First-principles data

gamma′-tetranickel nitride (biaxially strained by -2.4% in the (001) plane) was studied in r²SCAN, where its magnetic moment per atom equals 0.36 Bohr magnetons per atom.
Within DFT-LDA, CoMoPt2 (Cmcm) is found to have a magnetic moment per atom of 0.19 Bohr magnetons per atom.